Simulation summary

According to r2SCAN+U shifted to the HSE06 gap, Ag2Ni3F8 (C2/m) has an energy at which direct absorption first reaches 1 per micrometre of 4.98 eV, a theoretical onset–gap separation (E_onset − E_gap) of 0.87 eV, an energy at which direct absorption first reaches 10 per micrometre of 5.82 eV, a linear absorption coefficient (direct transitions, 589 nm) of 0.00 per μm and an ideal PCE at 0.5 μm absorber thickness (direct transitions only) of 0.0 %.
According to r2SCAN+rVV10 shifted to the HSE06 gap, Y2NICl2 (C2/m) has a principal index of refraction at λ = 589 nm with vibration direction 8° from c of 2.07, a n_b(589 nm) of 2.08 and a refractive index n for 589 nm light polarised nearly normal to the b–c plane of 2.11.
According to r2SCAN+rVV10, NpCu3Cl8 (P-1) has a shortest Cu–Cl bond length of 2.29 Å and a shortest Np–Cl bond length of 2.58 Å.
At the r²SCAN level, W2Cr (I4/mmm) shows a mean Bader basin volume V_Bader of W of 16.3 Å3 and a mean Bader basin volume V_Bader of Cr of 10.9 Å3.
At the HSE06 level, C16H9N3O2 (Cc) shows a theoretical direct gap E_g^dir of 2.99 eV and a theoretical electronic band gap E_g with SOC included of 2.99 eV.
According to r²SCAN, Zn2Au2AgY (P-3m1) has a real part ε_1 of the complex permittivity for 633 nm light of -9.4 and an ε″(633 nm) of 18.
According to r²SCAN, MnTaTi3 (C2/m) has a net spin moment of 0.0 μB/atom.
According to r2SCAN+rVV10, PtRuBa2P (P4/nmm) has a reflectivity at 450 nm of 39 %, a reflectivity at 550 nm of 34 %, a reflectivity at 633 nm of 31 % and a reflectivity at 650 nm of 31 %.
According to r²SCAN, La6MgRu2 (C2/m) has an orbital-resolved DOS at E_F for La 5d (eV⁻¹ per La atom) of 0.57, an orbital-resolved DOS at E_F for La 4f (eV⁻¹ per La atom) of 0.066 and an orbital-resolved DOS at E_F for Ru 4d (eV⁻¹ per Ru atom) of 0.27.
At the r2SCAN+rVV10 level, OsTlOBr4 (C2/m) shows an imaginary dielectric function ε_2 (interband only) at 0.5 eV of 34, an imaginary dielectric function ε_2 (interband only) at 0.75 eV of 12, an imaginary dielectric function ε_2 (interband only) at 1 eV of 4.8, an imaginary dielectric function ε_2 (interband only) at 1.25 eV of 3.1, an imaginary dielectric function ε_2 (interband only) at 1.5 eV of 3.9 and an imaginary dielectric function ε_2 (interband only) at 2 eV of 2.8.
At the r²SCAN level, ZnPd6Sb (P4/mmm) shows a stiffness matrix element C11 of 201 GPa, a stiffness matrix element C12 of 147 GPa, a stiffness matrix element C13 of 153 GPa, a stiffness matrix element C33 of 193 GPa, a stiffness matrix element C44 of 71.4 GPa and a stiffness matrix element C66 of 63.1 GPa.
At the r²SCAN level, CeBS3 (Pna2_1) shows a theoretical density of 3.95 g/cm^3.